DFT results

Within GGA-PBEsol, SrAl2ZrO6 [I-42m, tetragonal] (external pressure of 2.5 GPa) is found to have a relative change in volume ΔV/V0 of -1.238 %.

Within GGA-PBEsol, Fe2SnSi [P-6m2, hexagonal] (external pressure of 6 GPa) is found to have a relative change in volume ΔV/V0 of -3.372 %.

Within GGA-PBEsol, SiC [R3m, rhombohedral] (external pressure of 3 GPa) is found to have a relative change in volume ΔV/V0 of -1.814 %.

Within GGA-PBEsol, GeSb2Se4 [I-4m2, tetragonal] (external pressure of 1.5 GPa) is found to have a relative change in volume ΔV/V0 of -2.417 %.

Within GGA-PBEsol, GaAl2BN4 [P3m1, trigonal] (external pressure of 6 GPa) is found to have a relative change in volume ΔV/V0 of -2.582 %.

SrTi2SnS6 [P4/mmm, tetragonal] (external pressure of 6 GPa) was studied in GGA-PBEsol, where its relative change in volume ΔV/V0 equals -6.066 %.

Within GGA-PBE, Al2PAs [P3m1, trigonal] (external pressure of 2 GPa) is found to have a relative change in volume ΔV/V0 of -2.510 %.

Within GGA-PBE, ScGaN2 [P4/mmm, tetragonal] (external pressure of 3 GPa) is found to have a relative change in volume ΔV/V0 of -1.508 %.

Within GGA-PBE, InGa5P3As3 [P3m1, trigonal] (external pressure of 4.5 GPa) is found to have a relative change in volume ΔV/V0 of -5.834 %.

AgSn2 [P6/mmm, hexagonal] (external pressure of 6 GPa) was studied in GGA-PBE, where its relative change in volume ΔV/V0 equals -8.703 %.

SnSi4CGe4 [R3m] (at 9 GPa) was studied in DFT-LDA, where its relative change in volume ΔV/V0 equals -8.729 %.

PbMgSeTe [P3m1, trigonal] (external pressure of 1.5 GPa) was studied in GGA-PBEsol, where its relative change in volume ΔV/V0 equals -4.443 %.

Within GGA-PBEsol, La2NiSiO6 [P4/mmm, tetragonal] (external pressure of 3 GPa) (remark: not the ground state) is found to have a relative change in volume ΔV/V0 of -1.422 %.

In2PSb [R3m, rhombohedral] (external pressure of 2 GPa) was studied in GGA-PBE, where its relative change in volume ΔV/V0 equals -3.967 %.

Co8Ge5Si3 [R3, rhombohedral] (external pressure of 3 GPa) was studied in GGA-PBE, where its relative change in volume ΔV/V0 equals -1.599 %.

Within rev-vdW-DF2, PbSiCSn [P3m1, trigonal] (external pressure of 1 GPa) is found to have a relative change in volume ΔV/V0 of -1.608 %.

HfMoN2 [P-6m2, hexagonal] (external pressure of 12 GPa) was studied in GGA-PBEsol, where its relative change in volume ΔV/V0 equals -3.504 %.

Ge5STe4 [I4/mmm, tetragonal] (external pressure of 1 GPa) was studied in GGA-PBE, where its relative change in volume ΔV/V0 equals -1.970 %.

Sn2SSe2Te [P3m1, trigonal] (external pressure of 2 GPa) was studied in PBE+D3(BJ), where its relative change in volume ΔV/V0 equals -4.883 %.

β-InSe [P63/mmc, hexagonal] (external pressure of 1 GPa) was studied in PBE+D3(BJ), where its relative change in volume ΔV/V0 equals -3.199 %.

Within rev-vdW-DF2, In4C2Ge [R3m, rhombohedral] (external pressure of 4 GPa) is found to have a relative change in volume ΔV/V0 of -6.979 %.

Within GGA-PBEsol, CaSrSn2O6 [P4/mmm, tetragonal] (external pressure of 1.5 GPa) is found to have a relative change in volume ΔV/V0 of -0.910 %.

InGa3Se2S2 [P3m1, trigonal] (external pressure of 4.5 GPa) was studied in PBE+D3(BJ), where its relative change in volume ΔV/V0 equals -9.605 %.

InAgBr2 [R3m, rhombohedral] (external pressure of 3 GPa) was studied in GGA-PBEsol, where its relative change in volume ΔV/V0 equals -21.03 %.

Within GGA-PBE, LaTaP2Cl2 [R-3m, rhombohedral] (external pressure of 4 GPa) is found to have a relative change in volume ΔV/V0 of -5.971 %.

Within GGA-PBEsol, Sr2GeMnO6 [P-3m1, trigonal] (external pressure of 4.5 GPa) (remark: not the ground state) is found to have a relative change in volume ΔV/V0 of -4.282 %.

Bi2TiAlO6 [P4/mmm, tetragonal] (external pressure of 3 GPa) was studied in GGA-PBE, where its relative change in volume ΔV/V0 equals -1.597 %.

Within GGA-PBEsol, MgReSbBi [I4/mmm, tetragonal] (external pressure of 3 GPa) is found to have a relative change in volume ΔV/V0 of -3.767 %.

NbMoN2 [P3m1, trigonal] (external pressure of 12 GPa) was studied in GGA-PBEsol, where its relative change in volume ΔV/V0 equals -4.664 %.

Within GGA-PBE, alpha-AlF3 [R-3c] (at 8 GPa) is found to have a relative change in volume ΔV/V0 of -15.11 %.

Within GGA-PBEsol, In4NPAs2 [P-42m, tetragonal] (external pressure of 1 GPa) is found to have a relative change in volume ΔV/V0 of -1.344 %.

TiRuO3 [R3c, rhombohedral] (external pressure of 5 GPa) was studied in r²SCAN, where its relative change in volume ΔV/V0 equals -2.024 %.